DFT results

| formula | symmetry | method | remark | mixing energy relative to SeS2 and NbS2 in the C2 structure [meV per atom] |
|---|---|---|---|---|
| NbSeS4 | C2/c | rVV10 | doubtful: the cell and its end members may not have kept one structure | 101.7 |
| NbSe3S8 | C2 | HSE06+D3(BJ) | doubtful: the cell and its end members may not have kept one structure | 267.6 |